Relaxed structures from a DFT study of randomly placed Ga atoms on Si sites in TiSi2 (Fddd); 11.9 per 100 lattice sites, or 18% of the Si sites

They can include metastable forms, forms that only their symmetry keeps from distorting, and reference structures, such as a clean host or a free molecule. Many lattices were held, and may come from another functional. Learned potentials proposed many of the starting structures, and made any amorphous part.

A periodic cell (25 Ga, 115 Si and 70 Ti atoms), relaxed in PBEsol with the lattice free:
210
Lattice="-4.8067 -12.3764 4.2869 4.8178 4.1345 12.899 -12.0303 8.2598 4.2971" pbc="T T T"
Ti -3.616 -2.014 2.149
Si -3.6 0.712 2.142
Si -1.22 -3.411 2.161
Si -1.23 -0.697 2.154
Ti 0.004 0.015 4.2
Si -2.424 1.402 4.245
Ti -7.203 4.145 4.25
Si -4.796 -10.995 4.293
Ti -4.804 -8.239 4.299
Si -2.42 -6.861 4.255
Si -4.836 -5.488 4.32
Ti -7.226 -4.18 4.281
Si -4.826 -2.772 4.288
Ga -7.22 -1.356 4.286
Si -2.403 -1.323 4.295
Ti -4.787 0.016 4.278
Si -7.172 1.429 4.324
Si -9.617 2.752 4.272
Si -4.794 2.766 4.296
Ga -9.628 5.53 4.306
Ti -2.398 -4.103 4.353
Ti -5.97 -10.316 6.429
Ga -8.394 -8.904 6.44
Si -10.8 -7.527 6.414
Ti -3.63 -6.17 6.441
Ti -8.422 -6.13 6.418
Si -10.819 -4.828 6.425
Si -6.018 -4.832 6.439
Si -8.401 -3.394 6.414
Ti -10.795 -2.067 6.441
Ti -1.269 -2.113 6.431
Ga -13.223 -0.668 6.43
Si -3.611 -0.698 6.427
Si -10.847 0.714 6.447
Si -6.032 0.672 6.423
Ga -1.178 0.687 6.408
Ti -8.465 2.037 6.398
Ti -3.593 2.066 6.438
Si -10.807 3.441 6.448
Ga -6.003 3.445 6.438
Ti -6.048 6.219 6.388
Si -8.43 7.517 6.42
Si -3.593 -8.946 6.453
Si -6.017 -7.544 6.457
Si -1.207 -4.826 6.465
Si -3.639 -3.414 6.454
Ti -6.006 -2.065 6.478
Si -8.438 -0.701 6.465
Ti -13.178 2.12 6.476
Ti 1.243 2.087 6.454
Si -1.185 3.45 6.487
Si -8.371 4.796 6.464
Si -3.629 4.825 6.478
Ti -10.825 6.182 6.514
Si -12.04 -5.463 8.547
Si -7.2 -5.486 8.549
Ti -9.635 -4.113 8.529
Si -4.858 1.369 8.547
Si -4.805 -9.603 8.614
Ti -2.405 -8.287 8.62
Ti -7.19 -8.233 8.647
Si -9.598 -6.886 8.579
Si -4.817 -6.893 8.572
Si -2.409 -5.529 8.616
Ti -4.817 -4.131 8.592
Ti -0.01 -4.142 8.6
Ti -14.398 -4.043 8.571
Si -7.226 -2.798 8.601
Si -2.437 -2.79 8.562
Si -12.021 -2.736 8.573
Si -0.044 -1.39 8.586
Si -14.433 -1.311 8.629
Si -9.609 -1.334 8.597
Si -4.803 -1.336 8.588
Ti -7.191 -0.068 8.555
Ti -11.993 0.02 8.594
Ti -2.41 -0.022 8.565
Si 0.026 1.341 8.618
Si -9.631 1.366 8.556
Ga -7.25 2.705 8.621
Si -2.391 2.726 8.604
Si -12.023 2.786 8.629
Si 2.411 2.795 8.6
Ti -9.623 4.146 8.569
Ti -4.757 4.084 8.646
Si -12.053 5.531 8.588
Si -7.181 5.486 8.571
Si -2.412 5.494 8.604
Si -9.594 6.877 8.576
Ti -0.012 4.115 8.654
Ti -6.016 -6.184 10.731
Ga -8.414 -4.799 10.711
Si -15.629 -3.433 10.698
Si -10.801 -3.423 10.717
Si -6.035 -3.417 10.714
Ti -13.22 -2.112 10.735
Ti -3.621 -2.075 10.689
Ti 1.176 -2.062 10.706
Ti -8.409 -2.038 10.737
Si -10.819 -0.704 10.736
Si -5.993 -0.695 10.747
Si -1.215 -0.675 10.717
Ga -13.245 0.684 10.742
Ga -8.385 0.73 10.721
Ga -3.596 0.708 10.715
Si 1.226 0.696 10.747
Ti -10.831 2.046 10.741
Ga -10.831 4.82 10.746
Si -5.993 4.846 10.734
Ti -8.371 6.191 10.725
Ga -10.859 7.573 10.702
Si -8.443 8.95 10.703
Ga -3.601 -7.536 10.772
Ti -1.2 -6.198 10.766
Si -3.608 -4.785 10.769
Ga -1.217 -3.426 10.763
Ti -5.971 2.11 10.788
Ti -1.156 2.095 10.757
Si -3.572 3.448 10.763
Si 1.215 3.431 10.767
Si -8.447 3.472 10.778
Si -1.186 4.858 10.754
Ti -3.577 6.193 10.784
Si -6.033 7.577 10.78
Ga -9.629 -5.521 12.902
Si -4.794 -5.523 12.884
Si 0.007 -5.464 12.886
Ti -12.035 -4.104 12.863
Ti -7.188 -4.113 12.919
Ti -2.394 -4.14 12.949
Si -14.439 -2.791 12.88
Si -9.597 -2.77 12.856
Ga -4.798 -2.744 12.888
Si 0.032 -2.722 12.935
Si -2.416 -1.358 12.853
Si -12.027 -1.33 12.871
Si -7.19 -1.314 12.895
Ti -9.614 -0.017 12.882
Ti -0.045 0.044 12.856
Ti -4.798 0.057 12.888
Si -12.031 1.36 12.902
Si -7.216 1.394 12.901
Si -2.378 1.372 12.908
Si 2.419 1.375 12.912
Si -9.632 2.748 12.879
Si -4.782 2.78 12.918
Si 0.01 2.799 12.902
Ti -7.206 4.14 12.901
Ti -2.372 4.145 12.862
Ti 2.395 4.148 12.908
Si -9.602 5.545 12.901
Si -4.811 5.506 12.878
Si 0.02 5.513 12.913
Si -7.193 6.874 12.86
Si -2.405 6.895 12.921
Ti -9.656 8.266 12.866
Ti -4.785 8.257 12.904
Ga -7.228 9.638 12.894
Si -2.378 -6.887 12.952
Si -5.996 -4.825 15.033
Si -8.425 -3.424 15.025
Si 1.238 -3.413 15.026
Ti -10.804 -2.098 14.973
Si -8.42 -0.684 15.046
Si -3.631 -0.72 15.016
Si -1.206 0.73 15.046
Ti -3.595 2.029 15.014
Ti -8.424 2.119 15.042
Si -10.842 3.462 15.025
Si -1.186 3.45 15.008
Si -8.434 4.847 15.03
Ti -6.008 6.196 15.039
Ga -8.396 7.619 15.012
Si -1.186 -7.529 15.08
Ti -3.595 -6.171 15.051
Si -1.179 -4.811 15.061
Si -3.587 -3.419 15.074
Ti -6.031 -2.103 15.067
Ti -1.232 -2.057 15.055
Si -13.195 -0.705 15.066
Ga 1.189 -0.648 15.069
Ga -10.814 0.695 15.056
Ga -6.026 0.697 15.06
Si -5.987 3.46 15.05
Ga -3.58 4.803 15.064
Ti -1.186 6.219 15.051
Si -3.612 7.599 15.054
Si -6.029 8.963 15.062
Ti -8.457 10.394 15.057
Ti -9.631 4.095 17.14
Si -2.369 -5.478 17.167
Ti -4.822 -4.112 17.158
Si -7.216 -2.78 17.179
Si -2.413 -2.787 17.209
Si -9.656 -1.337 17.152
Si -4.823 -1.335 17.168
Ti -7.237 -0.018 17.229
Ti -12.041 0.063 17.246
Si -9.589 1.382 17.234
Si -4.773 1.382 17.209
Si -7.173 2.743 17.153
Ti -4.844 4.161 17.239
Si -7.249 5.489 17.188
Ga -9.636 6.874 17.187
Ti -7.205 8.223 17.247
Ga -7.184 11.014 17.218
Ti -8.393 -2.035 19.277
Si -10.792 -0.705 19.319
Si -8.407 0.715 19.331
Ti -10.836 2.078 19.352

A periodic cell (25 Ga, 115 Si and 70 Ti atoms), relaxed in PBEsol with the lattice free:
210
Lattice="-12.0344 -4.1309 0.0009 2.3999 -12.3745 8.5926 -2.4056 8.2552 12.8986" pbc="T T T"
Ga -6.004 -3.455 2.099
Ga -1.194 -3.407 2.125
Ti -3.573 -2.019 2.094
Si -1.141 -0.654 2.145
Ti -10.786 -6.233 2.162
Si -8.414 -4.85 2.154
Ga -10.784 -3.429 2.158
Ti -8.379 -2.052 2.179
Si -6.018 -0.691 2.202
Ti -2.39 -4.214 4.243
Ti -9.625 -8.26 4.308
Si -7.246 -6.907 4.323
Si -9.64 -5.464 4.304
Si -4.818 -5.478 4.285
Si 0.029 -5.48 4.272
Ti -7.256 -4.15 4.329
Si -9.607 -2.736 4.336
Ga -4.788 -2.718 4.29
Si -12.032 -1.389 4.305
Si -7.196 -1.373 4.312
Ga -2.398 -1.422 4.308
Ti -4.844 0.075 4.329
Si -2.408 1.36 4.337
Ti -4.878 -8.198 4.372
Si -2.388 -6.878 4.359
Ti -12.018 -4.123 4.352
Si 0.001 -2.775 4.356
Ga -8.409 -11.722 6.394
Ti -10.825 -10.324 6.437
Si 1.206 -8.986 6.411
Si -1.22 -7.591 6.429
Si -8.435 -3.417 6.441
Si -1.21 0.696 6.449
Ti -3.647 2.016 6.449
Ti -5.993 -10.277 6.463
Ti -1.203 -10.281 6.482
Si -8.418 -8.952 6.474
Si -3.64 -8.983 6.478
Si -10.834 -7.548 6.467
Si -6.055 -7.516 6.482
Ti -8.433 -6.169 6.463
Ti -3.659 -6.24 6.455
Si -10.817 -4.841 6.475
Si -6.005 -4.773 6.466
Ga -1.213 -4.809 6.462
Ga -3.572 -3.444 6.462
Ti -10.806 -2.068 6.476
Ti -6.044 -2.021 6.469
Ti -1.15 -2.004 6.528
Si -8.409 -0.718 6.486
Si -3.651 -0.704 6.473
Si -10.845 0.711 6.483
Si -6.039 0.725 6.467
Ga -1.227 3.481 6.482
Ga -7.264 -13.791 8.534
Ti -9.732 -12.303 8.527
Si -0.062 -6.84 8.535
Ga -9.616 -15.081 8.565
Ga -2.465 -13.806 8.576
Ti -4.816 -12.365 8.605
Ti 0.016 -12.357 8.639
Ga -7.254 -11.002 8.633
Si -2.411 -11.007 8.604
Si -9.639 -9.601 8.61
Si -4.832 -9.606 8.617
Si -0.001 -9.57 8.607
Ti -7.234 -8.208 8.617
Ti -2.431 -8.244 8.59
Si -9.629 -6.891 8.61
Si -4.833 -6.905 8.614
Si -12.023 -5.461 8.642
Si -7.224 -5.481 8.595
Si -2.467 -5.47 8.6
Ti -9.647 -4.12 8.605
Ti 0.012 -4.092 8.637
Si -12.037 -2.755 8.583
Si -2.384 -2.77 8.637
Ga -7.227 -2.743 8.625
Si -4.808 -1.371 8.608
Si -9.605 -1.345 8.625
Ti -7.228 0.041 8.611
Ti -2.385 -0.02 8.558
Si -4.846 1.347 8.575
Si -9.626 1.351 8.614
Si -2.451 2.709 8.627
Si -7.232 2.784 8.595
Ti -4.858 4.089 8.632
Ti -4.822 -4.139 8.655
Ti -11.976 -0.016 8.664
Ga -8.481 -12.998 10.741
Si -1.237 -8.955 10.718
Si -10.823 -8.905 10.732
Si -3.632 -7.549 10.748
Ga 1.172 -7.508 10.736
Ti -6.03 -6.183 10.743
Ti -1.265 -6.175 10.694
Si -8.418 -4.808 10.732
Si -10.829 -3.405 10.746
Si -6.027 -0.715 10.729
Ga -3.618 0.681 10.72
Ti -6.043 2.087 10.744
Ti -1.143 2.102 10.72
Si -8.442 3.411 10.724
Si -6.02 4.831 10.743
Si -6.041 -11.695 10.792
Si -1.22 -11.695 10.769
Ti -3.626 -10.32 10.759
Ti 1.114 -10.324 10.789
Ti -8.43 -10.223 10.813
Si -6.034 -8.974 10.75
Si -8.429 -7.499 10.753
Ti -10.832 -6.166 10.758
Si -3.624 -4.847 10.761
Si -6.02 -3.425 10.784
Si -1.204 -3.434 10.772
Ti -8.442 -2.051 10.8
Ti -3.612 -2.113 10.755
Si -10.803 -0.712 10.782
Si -1.224 -0.674 10.752
Si -13.194 0.709 10.781
Si -8.424 0.719 10.769
Ti -10.819 2.075 10.766
Si -3.587 3.452 10.751
Ti -3.582 6.178 10.783
Ti -0.038 -8.324 12.841
Ti -11.977 4.033 12.847
Ti -7.198 4.051 12.826
Si -9.656 5.488 12.838
Si -4.847 5.505 12.843
Si -9.627 -11.048 12.94
Si -4.843 -11.009 12.901
Si -7.211 -9.6 12.927
Si -2.43 -9.566 12.903
Ti -4.829 -8.253 12.893
Ti -9.599 -8.243 12.89
Si -7.208 -6.901 12.889
Si -2.43 -6.891 12.853
Ga -0.006 -5.551 12.88
Si -9.622 -5.477 12.876
Si -4.827 -5.49 12.885
Ti -12.009 -4.145 12.879
Ti -7.23 -4.13 12.885
Ti -2.436 -4.116 12.898
Si -9.637 -2.783 12.898
Si -4.815 -2.792 12.87
Si -0.003 -2.757 12.881
Si -12.031 -1.365 12.907
Si -2.415 -1.355 12.875
Si -7.222 -1.34 12.901
Ti -9.613 -0.018 12.923
Ti -4.849 -0.047 12.882
Si -12.006 1.322 12.905
Si -7.222 1.335 12.882
Ga -2.39 1.381 12.901
Si -4.781 2.722 12.912
Si -9.599 2.778 12.912
Ti -2.373 4.159 12.861
Si -2.383 6.885 12.931
Ti -7.207 -12.372 12.96
Si -3.622 -8.943 15.041
Ga -1.203 -7.559 15.021
Si -10.841 -7.545 15.005
Si -6.018 -7.542 15.043
Ti -8.428 -6.191 15.009
Ti -3.644 -6.169 15.026
Si -10.84 -4.843 15.005
Si -6.04 -4.838 15.015
Si -8.443 -3.418 14.989
Si -3.619 -3.4 15.036
Ti -10.822 -2.063 15.039
Ti -6.016 -2.13 14.953
Ti -1.211 -2.066 15.022
Si -13.245 -0.724 15.035
Si -3.596 -0.688 14.999
Si -6.023 3.468 15.016
Ti -6.024 -10.314 15.06
Ti -10.763 -10.234 15.062
Si -8.412 -8.965 15.051
Si -1.205 -4.813 15.065
Si -8.399 -0.74 15.087
Si -10.822 0.691 15.065
Ga -6.011 0.664 15.088
Si -1.176 0.698 15.053
Ti -8.45 2.013 15.059
Ti -3.602 2.046 15.103
Si -9.615 -6.9 17.129
Si -12.044 -5.455 17.145
Si -7.241 -5.497 17.147
Si -2.357 -5.528 17.145
Ti -9.639 -4.157 17.1
Ti -4.812 -4.193 17.121
Si -9.62 -9.605 17.221
Ti -7.218 -8.24 17.185
Si -4.799 -6.898 17.175
Ga 0.035 -6.89 17.202
Ti 0.013 -4.065 17.175
Si -12.044 -2.764 17.151
Si -2.441 -2.78 17.193
Ga -7.207 -2.745 17.178
Si -9.631 -1.387 17.21
Ga -4.85 -1.377 17.163
Ti -2.398 0.003 17.176
Ti -10.848 -6.244 19.207
Si -10.857 -8.965 19.332
Si -8.449 -7.518 19.318
Ti -6.068 -6.218 19.257
Si -8.416 -4.773 19.268
Ga -3.585 -4.804 19.307
Si -1.237 -3.425 19.307
Si -5.967 -3.445 19.353

A periodic cell (25 Ga, 115 Si and 70 Ti atoms), relaxed in PBEsol with the lattice free:
210
Lattice="-12.0284 0.0025 -4.2967 -2.4079 -12.3902 8.6071 -2.4076 8.2464 12.8907" pbc="T T T"
Ti -10.812 -2.074 -2.118
Si -8.45 -0.706 -2.085
Si -10.877 0.713 -2.097
Ga -12.013 -5.52 -0.003
Ti -9.594 -4.107 0.021
Si -12.054 -2.768 0.016
Si -7.229 -2.763 0.023
Si -9.627 -1.355 0.035
Si -4.813 -1.337 0.023
Ti -7.209 0.001 0.007
Ti -2.425 0.003 -0.042
Si -9.633 1.351 0.018
Ti -12.02 -0.05 0.068
Si -13.218 -7.559 2.121
Ga -13.268 -4.803 2.145
Si -13.268 0.733 2.136
Si -8.441 0.673 2.129
Si -3.609 0.692 2.142
Ti -6.017 2.028 2.056
Ti -10.775 -6.231 2.182
Si -8.41 -4.862 2.171
Si -10.856 -3.466 2.152
Si -6.026 -3.395 2.151
Ti -8.431 -2.085 2.163
Ti -3.641 -2.083 2.164
Ti -13.21 -2.018 2.176
Si -10.832 -0.725 2.196
Si -6.03 -0.699 2.16
Ga -1.223 -0.693 2.167
Ti -10.82 1.985 2.18
Si -13.235 3.451 2.177
Ti -9.669 -8.254 4.21
Ti -2.445 -4.12 4.212
Si -12.03 -9.641 4.263
Si -12.034 -6.898 4.253
Ga -7.212 -6.902 4.294
Si -9.603 -5.486 4.307
Si -4.821 -5.471 4.301
Ti -12.013 -4.141 4.335
Ti -7.221 -4.09 4.292
Si -9.637 -2.789 4.301
Si -4.839 -2.787 4.266
Si -12.033 -1.4 4.327
Si -7.235 -1.356 4.286
Si -2.436 -1.392 4.345
Ti -4.795 -0.054 4.303
Ti -9.631 -0.034 4.321
Ga -12.062 1.344 4.339
Ga -7.224 1.418 4.287
Si -2.401 1.375 4.266
Ga -4.833 2.746 4.306
Si -9.634 2.723 4.358
Ti -12.011 4.104 4.356
Si -8.435 -11.725 6.439
Ti -5.989 -10.359 6.421
Ti -10.876 -10.346 6.446
Si -13.231 -8.973 6.368
Si -3.612 -9 6.448
Ga -8.42 -8.933 6.4
Si -10.806 -7.541 6.39
Ti -3.647 -6.281 6.434
Ti -13.207 -6.226 6.367
Si -10.804 -4.835 6.426
Si -6.027 -4.833 6.444
Ga -3.604 -3.469 6.432
Si -8.436 -3.405 6.418
Ti -6.029 -2.054 6.392
Si -13.224 -0.704 6.449
Si -3.62 -0.718 6.448
Si -6.019 -7.58 6.484
Ti -8.429 -6.149 6.487
Si -13.235 -3.455 6.477
Ti -10.826 -2.071 6.46
Si -8.408 -0.701 6.462
Si -10.822 0.696 6.514
Si -5.996 0.711 6.466
Ti -13.256 2.05 6.509
Ti -3.613 1.989 6.453
Ti -8.435 2.051 6.526
Si -10.809 3.389 6.451
Si -6.033 3.41 6.505
Si -13.222 4.783 6.512
Si -8.421 4.834 6.526
Ti -10.846 6.101 6.51
Si -4.811 -9.622 8.55
Ti -11.993 -8.306 8.47
Si -14.428 -6.828 8.503
Si -2.426 -11.068 8.592
Si -7.212 -10.993 8.556
Ga -14.42 -9.623 8.613
Si -9.628 -9.637 8.567
Ti -2.407 -8.269 8.559
Ti -7.235 -8.245 8.596
Si -9.631 -6.942 8.596
Si -4.826 -6.906 8.618
Ga -12.031 -5.538 8.587
Si -7.212 -5.498 8.605
Si -2.434 -5.509 8.564
Ti -4.83 -4.159 8.602
Ti -9.612 -4.143 8.584
Si -12.023 -2.778 8.599
Si -2.399 -2.828 8.634
Ga -7.212 -2.748 8.601
Si -9.605 -1.366 8.603
Si -4.828 -1.396 8.571
Si -14.434 -1.349 8.598
Ti -12.038 -0.056 8.618
Ti -2.443 -0.08 8.6
Ti -7.224 0.047 8.603
Si -14.434 1.346 8.612
Si -9.652 1.338 8.637
Si -4.814 1.343 8.609
Ga -12.03 2.733 8.641
Ga -2.423 2.743 8.616
Si -7.224 2.781 8.627
Ti -14.467 4.125 8.629
Ti -9.605 4.091 8.626
Si -12.038 5.497 8.633
Si -7.236 5.486 8.628
Ga -2.368 5.545 8.621
Si -14.425 6.875 8.593
Ga -9.633 6.901 8.626
Ti -14.439 -4.098 8.654
Ti -4.89 4.117 8.679
Ti -3.61 -10.303 10.7
Ga -6.006 -8.946 10.73
Ga -13.216 -7.604 10.679
Si -3.596 -7.592 10.723
Ti -6.028 -6.158 10.744
Si -8.389 -4.804 10.744
Si -10.797 -3.398 10.718
Ti -13.225 -2.051 10.735
Ti -3.605 -2.015 10.745
Si -10.821 -0.716 10.742
Si -6.02 -0.722 10.726
Si -8.413 0.716 10.742
Si -3.603 0.734 10.738
Ti -6.023 2.057 10.75
Si -10.823 4.827 10.747
Si -6.029 7.527 10.728
Ga -10.843 -8.923 10.768
Si -8.412 -7.57 10.772
Ti -10.734 -6.114 10.752
Si -13.188 -4.8 10.752
Ga -3.588 -4.817 10.759
Si -5.976 -3.414 10.779
Ti -8.427 -2.046 10.781
Si -13.233 0.741 10.752
Ti -10.805 2.048 10.806
Si -13.229 3.437 10.768
Si -8.425 3.404 10.773
Si -3.629 3.436 10.789
Si -6.034 4.844 10.793
Ti -8.417 6.175 10.806
Ti -3.647 6.185 10.796
Ti -9.629 0.009 12.839
Ti -4.766 -8.219 12.888
Ga -12.013 -6.86 12.911
Si -7.217 -6.876 12.875
Ga -14.392 -5.516 12.897
Si -4.842 -5.496 12.918
Si -9.609 -5.444 12.913
Ti -11.968 -4.056 12.851
Ti -7.204 -4.114 12.91
Si -14.436 -2.768 12.867
Si -4.789 -2.783 12.888
Si -9.594 -2.74 12.91
Si -12.029 -1.353 12.891
Si -7.181 -1.36 12.877
Ti -14.437 -0.053 12.877
Ti -4.808 0.004 12.885
Si -12.041 1.344 12.901
Si -7.221 1.329 12.895
Si -9.627 2.775 12.904
Si -4.825 2.771 12.883
Ti -7.237 4.127 12.91
Si -4.819 5.488 12.934
Ti -9.614 -8.178 12.974
Ti -3.588 -6.174 14.96
Si -10.847 -4.846 15.012
Si -8.415 -3.439 15.044
Ti -15.672 -2.079 15.022
Ti -10.834 -2.085 15.042
Ti -5.982 -2.093 15.038
Si -13.25 -0.729 15.008
Ga -8.415 -0.667 15.046
Si -3.614 -0.717 15.031
Si -10.814 0.68 14.986
Si -6.023 0.7 15.048
Ti -3.64 2.05 15.003
Ti -8.403 2.111 15.005
Si -6.032 3.396 15.019
Ga -6.044 -7.645 15.066
Ti -8.445 -6.187 15.064
Si -15.663 -4.867 15.077
Si -6.007 -4.854 15.06
Ga -13.251 -3.515 15.063
Si -3.596 -3.437 15.072
Si -3.602 4.792 15.053
Si -7.197 -5.519 17.205
Ti -9.599 -4.14 17.181
Ti -4.838 -4.073 17.196
Si -7.223 -2.768 17.162
Si -12.011 -2.731 17.23
Si -9.613 -1.414 17.176
Si -4.807 -1.343 17.178
Ti -7.167 -0.005 17.237
Si -4.793 1.367 17.181
Ti -14.489 -4.134 17.272
Si -6.023 -3.441 19.337
